DFT results

VTaCSe2 [P3m1], +0.75% biaxial strain in the (11-20) plane
functional: rVV10
calculated bandgap: 0.0 eV

Ga3In2P2As3 [No. 160]
functional: TM
calculated bandgap: 0.4 eV

Zn2Pb3STe4 [No. 8]
functional: evGW0@r2SCAN
calculated bandgap: 1.2 eV

Ca2SrSe3 [No. 164]
functional: DFT (r2SCAN)
calculated bandgap: 2.5 eV

NbCa5O6 [No. 12], +1.2% uniaxial strain along [100]
functional: WC
calculated bandgap: 0.0 eV

InRu2Y3 [No. 123]
functional: hybrid DFT (HSE06)
calculated bandgap: 0.0 eV

NOClF4 [No. 108]
functional: HSE06+D3
calculated bandgap: 3.7 eV

GeSbO2I [I4mm]
functional: WC
calculated bandgap: 1.1 eV